First-principles data

According to PET-MAD (a learned potential, grain ang: 15, relaxed ang: 10), the Mo Σ19(116) GB with co-segregated C (interstitial site 3), S (large-volume substitutional site) and O (small-volume substitutional site) has a segregation energy per defect of -1.29 eV, a grain boundary excess energy of -0.16 J/m^2 and a grain-boundary free volume of 1.15 Å.
According to r²SCAN (CP2K, relaxed, mesh: 1), the C atom moving along O-Si⁴⁺-O around site no. 30 (Si-O-Si bridges of 161° and 154°) at the interface between Si(001) and SiO2 in structural model A under a strain of +4.0% has a formation energy referenced to the atom in crystalline Si of 3.80 eV.
At the r²SCAN (VASP, unrelaxed) level, wide sample 5 of the contact of amorphous Ti0.50Si0.50 on silicon with Si replaced by P at plane 4, site 7 (4 Si neighbours) shows a segregation energy relative to the bulk of -0.38 eV and an electron Schottky barrier shift Δφ_Bn of -0.498 eV.
At the HSE06 with spin–orbit coupling level, Sn for Si in plane 1 (site 2, with 1 Ti and 4 Si as neighbours) at a contact of amorphous Ti0.50Si0.50 on Si, wide sample 9 shows a segregation energy relative to the bulk of -0.4 eV and an electron Schottky barrier shift Δφ_Bn of -0.035 eV.
According to DFT-r2SCAN, the clean Σ5(210) Cu GB has a grain boundary excess energy of 1.008 J/m^2, a grain-boundary free volume of 0.339 Å and a specific resistance γ_R of 0.141 fΩ m².
According to LDA (VASP, on a learned potential's structure, mesh ang: 32), a Σ7(123) iridium grain boundary with co-segregated interstitial phosphorus (site 2) and interstitial nitrogen (site 3) has a segregation energy per defect of -1.66 eV.
At the r²SCAN (VASP, free layers: 2, k points: 12, layers: 4) level, O adsorbed on monolayer Rh on Ru/Ag(111) under +1.6% strain shows an adsorption energy of atomic oxygen at 1/4 monolayer coverage of -2.62 eV, a differential E_ad of O (θ from 1/4 to 1/2 ML) of -1.80 eV and an adsorption energy of oxygen on increasing the coverage from 1/2 to 1 ML of -1.20 eV.
At the r²SCAN (VASP, free layers: 3, k points: 12, layers: 7) level, atomic oxygen on the Tc monolayer supported on Ru(0001) at a strain of +2% shows an adsorption energy of atomic oxygen at 1/4 monolayer coverage of -3.95 eV, a differential E_ad of O (θ from 1/4 to 1/2 ML) of -3.63 eV and an adsorption energy of oxygen on increasing the coverage from 1/2 to 1 ML of -3.15 eV.
At the a tunnelling model on HSE06 with spin–orbit coupling level, Ga for Ge in plane 4 (site 3, with 1 Ge and 3 Si as neighbours) at a contact of amorphous Ti0.50(Si,Ge)0.50 on Si0.5Ge0.5, sample 4 shows a log10 of the specific contact resistance in Ω cm² of -9.27.
At the r²SCAN (VASP, free layers: 2, k points: 12, layers: 6) level, O adsorbed on monolayer Ir on Pd/Cu(111) under +4.2% strain shows an adsorption energy of atomic oxygen at 1/4 monolayer coverage of -2.17 eV and a work-function change Δφ at 1/4 monolayer of 0.25 eV.
According to kinetic Monte Carlo on r²SCAN (VASP), the oxygen left on a one-atom-thick platinum overlayer on the (0001) face of ruthenium by an exposure of 3 L to O2 at 400 K has an O coverage of 0.00 ML.
According to BEEF-vdW (Quantum ESPRESSO, free layers: 2, k points: 12, layers: 4), atomic oxygen on a Ti monolayer on Zr/Ti(0001) at a strain of +2% (remark: a layer is far from its own lattice) has an adsorption energy of atomic oxygen at 1/4 monolayer coverage of -6.11 eV and a differential E_ad of O (θ from 1/4 to 1/2 ML) of -5.70 eV.
At the the mean of r²SCAN and BEEF-vdW level, oxygen on Cr(110) at +3% strain shows an adsorption energy of atomic oxygen at 1/4 monolayer coverage of -4.58 eV, a differential E_ad of O (θ from 1/4 to 1/2 ML) of -3.94 eV, an adsorption energy of oxygen on increasing the coverage from 1/2 to 1 ML of -3.05 eV, a work-function change Δφ at 1/4 monolayer of 0.09 eV, a wavenumber of the perpendicular mode of adsorbed O at 1/4 ML of 503 1/cm and a ΔE_swap of the top two layers with O adsorbed of 0.00 eV/atom.
According to PET-MAD (a learned potential), a Σ27(115) CSL boundary in copper with interstice 1 occupied by C in a simulation cell enlarged by a factor of 2 has a segregation energy per defect of -0.77 eV and a grain-boundary free volume of 0.281 Å.
At the HSE06 (VASP, on relaxed structures) level, the Si⁰→Si³⁺→O jump of germanium in Si(110)/SiO2 interface model B (entry 12: Si-Si distance 2.35 Å, Si-O-Si angle 128°) shows a reaction energy of the hop of 0.890 eV.
According to a tunnelling model on HSE06 with spin–orbit coupling, P for Si in plane 2 (site 2, with 4 Si as neighbours) at a contact of amorphous Ni0.50Si0.50 on Si, sample 2 has a log10 of the specific contact resistance in Ω cm² of -9.26.
According to kinetic Monte Carlo on the mean of r²SCAN and BEEF-vdW, atomic oxygen on the Ti(0001) surface following a 37 L O2 exposure at 400 K (remark: a bulk oxide is more stable) has an O coverage of 0.88 ML.
According to kinetic Monte Carlo on BEEF-vdW (VASP), atomic oxygen on the Pt(111) surface following a 30 L O2 exposure at 200 K has an O coverage of 0.01 ML.
According to CCSD(T) at the basis limit, the insertion reaction of AlCl with the H3Si–SnH3 σ bond has an insertion activation energy ΔE‡ of 85.88 kJ mol⁻¹, an overall reaction energy of -79.83 kJ mol⁻¹ and a singlet–triplet splitting of the attacking species of 290.86 kJ mol⁻¹.
At the r²SCAN (our DFT code, on VASP's structure) level, substitutional P on Ge site 1 of plane 2, with 2 Ge and 2 Si nearest neighbors, in sample 2 of an amorphous Ti0.50(Si,Ge)0.50 contact to Si0.5Ge0.5 shows a segregation energy relative to the bulk of -0.43 eV and an electron Schottky barrier shift Δφ_Bn of -0.106 eV.
According to HSE06 (our DFT code, unrelaxed, k points: 2), Al substituting for Si in plane 3 (site 1, 4 Si neighbors) at the a-Ti0.50Si0.50/Si interface, sample 11 has a segregation energy relative to the bulk of -0.85 eV and an electron Schottky barrier shift Δφ_Bn of 0.375 eV.
At the r²SCAN (VASP, relaxed, arrangements: 3, repeats: 1x2x1) level, the Si diffusion step along Si⁰–Si³⁺–O in SiO2/Si(001) interface model A (entry 1, d(Si–Si) = 2.39 Å, ∠Si–O–Si = 118°) shows a formation energy referenced to the atom in crystalline Si of 3.57 eV.
At the DFT-r2SCAN level, S in a void of the film (site 3, with 2 Ti, 2 Ge and 2 Si as neighbours) at a contact of amorphous Ti0.50(Si,Ge)0.50 on Si0.5Ge0.5, sample 17 shows a dopant-induced volume change of 2.02 Å^3, a remaining energy difference once the dopant is removed of 0.00070 eV and an absolute residual ΔV after dopant removal of 0.17 Å^3.
At the PET-MAD (a learned potential) level, O–Si⁴⁺–O hop of P in a-SiO2 (model D, site 128, θ(Si–O–Si) = 150°, 133°) shows a reaction energy of the hop of -1.66 eV.